formula & symmetry & case & functional & remark & WF [eV] \\
\hline
orthorhombic CuPt$_3$Mn & Cmcm & (110) face, 7.6 Å thick film & AM05 & not the ground state & 4.79 \\